DFT results

Calculations on Ir1 Rh3 S6 (space group No. 2) (temperature: 900, bands: hse06, carriers: holes, doping: 19) with strained cells' stresses (r2SCAN+rVV10) yield a longitudinal elastic constant c_l (input to AMSET) of 298 GPa.
Calculations on trifluorosulfonium tetrafluoroborate (space group No. 81) (element: S) with BSE on r2SCAN yield a Bethe-Salpeter exciton binding energy E_b of the first S 1s absorption peak of 8.0 eV and a linear dichroism in S K-edge XAS of 0.94 Mb.
Calculations on Ca1 Nd2 Te4 (space group No. 122) with HSE06 (remark: 4f levels left out) yield a calculated smallest direct gap of 1.73 eV.
Calculations on As1 Br2 Re4 S8 (space group No. 2) with r2SCAN+rVV10 yield a net magnetic moment μ of 0.0 μB/atom.
Calculations on K1 S2 Sb1 (space group No. 15) with r2SCAN+rVV10 yield a cell volume per atom of 29 Å³ per atom.
With r2SCAN+rVV10, we obtain for the (111) surface of (BF3)(CF4)2(ClO2F) (space group P1) a surface energy γ of 0.1 J/m2.
With r2SCAN, we obtain for B2 O5 Si1 (space group No. 20) a formation energy per atom of -2.7 eV atom⁻¹.
With HSE06, we obtain for Au3 Dy3 Sb4 (space group No. 220) (remark: 4f levels left out) a calculated VBM–CBM gap of 0.9 eV.